Computed values

Compound	Space group	Case	Theory	Result
Fe8ZrY3	R3m	-	DFT (r2SCAN)	EFG tensor eigenvalue V_zz for Zr -0.52 ×10²¹ V/m²; Zr quadrupolar asymmetry parameter η_Q 0.00; magnitude of C_Q(Zr) 2.23 MHz; highest Zr NQR frequency 0.669 MHz
Sn2Mg3Ba	C2/m	-	DFT (r2SCAN)	Drude plasma energy ħΩ_p 1.95 eV; √⟨v_F²⟩ 4.32 ×10⁵ m/s; λ × ρ_0 61.3 ×10⁻¹⁶ Ω m²; smallest principal plasma frequency 1.60 eV; largest principal plasma frequency 2.47 eV; ρ_0λ along the best axis 44.2 ×10⁻¹⁶ Ω m²
Ag2RbPSe4	I222	-	r²SCAN+rVV10	electron effective mass along the c axis 0.56 m_0; electron effective mass m_e* along the b direction 0.71 m_0; electron effective mass along a 0.84 m_0
MnCr3Ta4	P4/mmm	-	DFT (r2SCAN)	elastic tensor component C11 401 GPa; elastic tensor component C12 132 GPa; elastic tensor component C13 129 GPa; elastic tensor component C33 382 GPa; elastic tensor component C44 79.0 GPa; elastic tensor component C66 79.1 GPa
CuTlTe	P-6m2	-	r²SCAN+rVV10	Cu–Te nearest-neighbor distance 2.52 Å; Tl–Cu nearest-neighbor distance 3.53 Å
RbKTeF6	P3	-	r²SCAN shifted to the HSE06 gap	static refractive index n(0) 1.57; electronic part of the relative permittivity (ε_el) 2.45; index of refraction at 589 nm 1.58; birefringence Δn at long wavelengths 0.072; birefringence value (Δn) at λ = 589 nm 0.078; Abbe number V_d 44
K2CrPu3O12	Cm	-	r²SCAN+U	net magnetization 0.44 μB/atom
Ti3NiGa2C	Fd-3m	-	DFT (r2SCAN)	Ti 3d PDOS per atom integrated over occupied states 2.8; centroid of the occupied Ti 3d PDOS (E_F = 0) -2.00 eV; Ni 3d PDOS per atom integrated over occupied states 8.8; centroid of the occupied Ni 3d PDOS (E_F = 0) -2.22 eV; Ga 4s PDOS per atom integrated over occupied states 1.1; centroid of the occupied Ga 4s PDOS (E_F = 0) -7.01 eV
UAcCe2O8	Pmmm	-	r²SCAN+U	electron effective mass for density of states calculations 8.2 m_0; effective density of states in the conduction band at 300 K 5.9e+20 cm⁻³; spacing of the two lowest conduction bands in the spin channel of the CBM 0.00 eV; hole mass 20 m_0; hole density-of-states effective mass 11 m_0; valence-band effective DOS at 300 K 8.8e+20 cm⁻³
MnFeCo2P2	Pmc21	-	DFT (r2SCAN)	EFG tensor eigenvalue V_zz for Mn -1.05 ×10²¹ V/m²; Mn quadrupolar asymmetry parameter η_Q 0.37; magnitude of C_Q(Mn) 8.36 MHz; highest Mn NQR frequency 2.44 MHz; EFG tensor eigenvalue V_zz for Fe -0.92 ×10²¹ V/m²; Fe quadrupolar asymmetry parameter η_Q 0.86
FeLi4SbPo2O12	P1	121Sb Mössbauer spectroscopy	DFT (r2SCAN)	antimony isomer shift referenced to InSb 8.11 mm/s; quadrupole coupling eQV_zz at the Sb site 1.59 mm/s; EFG tensor eigenvalue V_zz for Sb -3.63 ×10²¹ V/m²; Sb quadrupolar asymmetry parameter η_Q 0.05
MnAl2WO8	Cmmm	-	r²SCAN+U shifted to the HSE06 gap	computed absorption edge offset above E_g 0.66 eV; direct optical absorption onset E_onset at 10 μm⁻¹ 3.75 eV; absorption coefficient at 589 nm from direct transitions 0.00 per μm; ideal solar cell efficiency for a 0.5 μm thick absorber with direct absorption only 4.6 %
Os2Pu	P63/mmc	-	DFT (r2SCAN)	mean atoms-in-molecules (AIM) charge on Pu 1.31 e; mean atoms-in-molecules (AIM) charge on Os -0.66 e
GaRu5Mg2B2	Pmc21	-	DFT (r2SCAN)	DOS at the Fermi level 0.68 per eV per atom
In4Ag6Ba	P-6	-	DFT (r2SCAN)	V/N 22.7 A^3/atom
GaCu6Y2	P-3m1	-	DFT (r2SCAN)	volume-normalised absorption cross-section of a small spherical particle in water over 400–700 nm 25 μm²/μm³; volume-normalised absorption cross-section of a small spherical particle in water over 700–1350 nm 3.4 μm²/μm³